{"formula": "fluorinated monoclinic HfO2(-111) with a surface F density of 18.3 × 10¹⁴ cm⁻²", "case": "surface Hf atom (bonded to 3 O and 4 F, and to As of the adsorbate; 2.1 Å below the adsorbate-free surface's top heavy atom) beside intact adsorbed AsH3, surface concentration Γ = 0.76 nm⁻²", "xc": "r²SCAN on r²SCAN+rVV10 geometries", "remark": "the surface is metastable, as it has a lower form; a bond of the surface opens", "Bader charge of Hf (ground state) [e]": 2.67, "Bader charge of Hf (with the core hole, counting its charge) [e]": 2.79}